## gaseous Cu(dmap)2, name: bis(1-dimethylamino-2-propoxo)copper
ωB97M-V//ωB97X-D3(BJ) results
copper 3d content of the orbital containing the added electron in the rearranged negative ion: 54 %
oxygen 2p content of the orbital containing the added electron in the rearranged negative ion: 34 %
square root of the mean-square radius of the rearranged anion's excess-electron orbital: 1.7 Å